DFT results

the gas-phase silylation InCl3 + Si2Cl6 → In(SiCl3)Cl2 + SiCl4 was studied in ωB97X-D3(BJ), where its reaction entropy at 298 K and 1 bar equals 7.2 J/(mol K) and its zero-point contribution to the reaction enthalpy equals 0.5 kJ/mol.
the gas-phase insertion CuCl + SiHCl → Cu(SiHCl2) was studied in ωB97X-D3(BJ), where its reaction entropy at 298 K and 1 bar equals -149.0 J/(mol K) and its zero-point contribution to the reaction enthalpy equals 10.9 kJ/mol.
Within ωB97X-D3(BJ), the gas-phase protolysis MoOCl4 + CH3CH2OH → MoO(CH3CH2O)Cl3 + HCl is found to have a reaction entropy at 298 K and 1 bar of -19.0 J/(mol K) and a zero-point contribution to the reaction enthalpy of -9.1 kJ/mol.
the gas-phase protolysis Ta(CH3)3(NH2)Cl + NH3 → Ta(CH3)3(NH2)2 + HCl was studied in ωB97X-D3(BJ), where its reaction entropy at 298 K and 1 bar equals -21.5 J/(mol K) and its zero-point contribution to the reaction enthalpy equals -9.2 kJ/mol.
the gas-phase protolysis SiH2Cl2 + CH3SH → SiH2ClSCH3 + HCl was studied in ωB97X-D3(BJ), where its reaction entropy at 298 K and 1 bar equals -9.2 J/(mol K) and its zero-point contribution to the reaction enthalpy equals -4.0 kJ/mol.
the ligand redistribution WO(CH3)Cl3(g) + Al(CH3)3(g) → WO(CH3)2Cl2(g) + Al(CH3)2Cl(g) was studied in ωB97X-D3(BJ), where its reaction entropy at 298 K and 1 bar equals 1.4 J/(mol K) and its zero-point contribution to the reaction enthalpy equals 5.0 kJ/mol.
Within ωB97X-D3(BJ), the gas-phase protolysis WH2Cp2 + HBr → WH2CpBr + CpH is found to have a reaction entropy at 298 K and 1 bar of 55.4 J/(mol K) and a zero-point contribution to the reaction enthalpy of 4.2 kJ/mol.
the gas-phase reaction ZrF4 + HBr → ZrBrF3 + HF was studied in ωB97X-D3(BJ), where its reaction entropy at 298 K and 1 bar equals 8.0 J/(mol K) and its zero-point contribution to the reaction enthalpy equals 5.5 kJ/mol.
the ligand redistribution Hf(C2H5)F3(g) + Zn(C2H5)2(g) → Hf(C2H5)2F2(g) + Zn(C2H5)F(g) was studied in ωB97X-D3(BJ), where its reaction entropy at 298 K and 1 bar equals -0.6 J/(mol K) and its zero-point contribution to the reaction enthalpy equals -2.2 kJ/mol.
Within ωB97X-D3(BJ), the gas-phase ligand exchange InCp + Al(CH3)3 → In(CH3) + Al(CH3)2Cp is found to have a reaction entropy at 298 K and 1 bar of 1.6 J/(mol K).
Within ωB97X-D3(BJ), the gas-phase reaction HfF4 + CH3SH → Hf(CH3S)F3 + HF is found to have a reaction entropy at 298 K and 1 bar of -4.0 J/(mol K) and a zero-point contribution to the reaction enthalpy of 0.3 kJ/mol.
Within ωB97X-D3(BJ), the gas-phase protolysis HfCl4 + PH3 → Hf(PH2)Cl3 + HCl is found to have a reaction entropy at 298 K and 1 bar of 21.4 J/(mol K) and a zero-point contribution to the reaction enthalpy of -5.9 kJ/mol.
the gas-phase protolysis B(CH3)3 + N2H4 → B(CH3)2(NHNH2) + CH4 was studied in ωB97X-D3(BJ), where its reaction entropy at 298 K and 1 bar equals -22.9 J/(mol K) and its zero-point contribution to the reaction enthalpy equals 1.6 kJ/mol.
the gas-phase reaction Sn(CH3)2F2 + HF → Sn(CH3)F3 + CH4 was studied in ωB97X-D3(BJ), where its reaction entropy at 298 K and 1 bar equals -9.0 J/(mol K) and its zero-point contribution to the reaction enthalpy equals 3.7 kJ/mol.
Within ωB97X-D3(BJ), the gas-phase ligand exchange TiH2Br2 + AlH3 → TiH3Br + AlH2Br is found to have a reaction entropy at 298 K and 1 bar of 10.2 J/(mol K) and a zero-point contribution to the reaction enthalpy of 0.2 kJ/mol.
the gas-phase insertion Ta(CH3)3Cl2 + SiF2 → Ta(SiF2CH3)(CH3)2Cl2 was studied in ωB97X-D3(BJ), where its reaction entropy at 298 K and 1 bar equals -163.1 J/(mol K) and its zero-point contribution to the reaction enthalpy equals 9.4 kJ/mol.